Simulation summary

We ran r²SCAN on ScTaNi4Al2 (P4/mmm) and found that its wavelength of the reflectance dip is 670 nm and its reflectance at the dip minimum is 37 %. When CsCeZnTe3 (Cmcm) is calculated with HSE, the calculated band gap is 2.30 eV. When ScTi2Sn (Cmcm) is calculated with r²SCAN, the imaginary part of the interband dielectric function at 0.5 eV is 32, the imaginary part of the interband dielectric function at 0.75 eV is 38, the imaginary part of the interband dielectric function at 1 eV is 34, the imaginary part of the interband dielectric function at 1.25 eV is 33, the imaginary part of the interband dielectric function at 1.5 eV is 31 and the imaginary part of the interband dielectric function at 2 eV is 25. When C$_{12}$H$_6$O$_4$S$_4$ (P2$_1$/c, monoclinic) is calculated with r2SCAN+rVV10 shifted to the HSE06 gap, the principal refractive index at 589 nm (25° from a) is 2.01, the n$_b$(589 nm) is 2.95 and the principal refractive index at 589 nm (axis inclined 38° to c) is 4.63. We ran r²SCAN on AlNb$_2$Sc (P4/mmm, tetragonal) and found that its unscreened Drude ħω_p is 3.58 eV, its lowest of the three principal unscreened plasma energies is 3.51 eV, its lowest bulk plasmon energy is 17.02 eV, its quasi-static Q$_{LSPR}$ (−ε$_1$/ε$_2$) at 633 nm is 0.13, its solar absorptance of an opaque sample is 37 % and its daylight transmittance of a 10 nm film is 20 %. We ran r²SCAN on MgY$_2$S$_3$ (I4/mmm, tetragonal) and found that its minimum magnesium–sulfur bond distance d$_{min}$ is 2.58 Å and its minimum yttrium–sulfur bond distance d$_{min}$ is 2.73 Å. When Cs2LaS4U (P2/m, no. 10) is calculated with r2SCAN+rVV10, the minimum uranium–sulfur bond distance d$_{min}$ is 2.85 Å, the minimum lanthanum–sulfur bond distance d$_{min}$ is 2.90 Å and the minimum cesium–sulfur bond distance d$_{min}$ is 3.48 Å. When Rb2AmP4O12 (I-4) is calculated with r²SCAN, the ⟨V$_{Bader}$⟩(Rb) is 24.9 Å³, the ⟨V$_{Bader}$⟩(Am) is 21.0 Å³, the ⟨V$_{Bader}$⟩(P) is 3.0 Å³ and the ⟨V$_{Bader}$⟩(O) is 16.5 Å³.